First-principles data

crystal & space group & system & theory & result \\
\hline
In3GaAl4Sb8 & Pm & neutral Sb vacancy (site 1 of 8), 32-atom cell & r²SCAN & calculated gap between filled and empty levels 0.000 eV \\
tetragonal Na3SbS4 & P-421c & - & HSE & calculated widest gap near the Fermi level 3.173 eV; calculated gap between filled and empty levels 3.173 eV \\
Au$_2$GaSn$_2$ & Cmc2$_1$, #36 & (010) face, 6.5 Å thin film & MGGAC & calculated band gap 0.0 eV \\
Y$_3$PtGa$_3$Sn$_2$ & P$\bar{6}$2m, #189 & (10$\bar{1}$0) face, 18.8 Å thin film & optB88-vdW & work function 3.4 eV \\